Computed values

According to r²SCAN, the AgBi11Ta4O28(110) surface (space group P1) has a specific surface energy of 0.58 J m-2.

According to r²SCAN, the HP2O3(001) surface (space group P1) has a specific surface energy of 0.01 J m-2.

According to r²SCAN, the CoNi2PtSi8(221) surface (space group P4/mmm) (nonmagnetic calculation) has a specific surface energy of 1.33 J m-2.

At the r2SCAN+rVV10 level, the La4YON4(201) surface (space group C2/m) shows a specific surface energy of 1.20 J m-2.

According to r²SCAN, the (21-31) surface of Fe8Ga (space group R-3) has a specific surface energy of 2.41 J m-2.

According to r²SCAN, the LaNi2Ir3(20-21) surface (space group P6/mmm) (nonmagnetic calculation) has a specific surface energy of 2.17 J m-2.

According to r2SCAN+rVV10, the (311) surface of elpasolite Cs2NaScBr6 (space group Fm-3m) has a specific surface energy of 0.36 J m-2.

At the r²SCAN level, the Si3O3N2(110) surface (space group Cc) (remark: may be polar) shows a specific surface energy of 2.23 J m-2.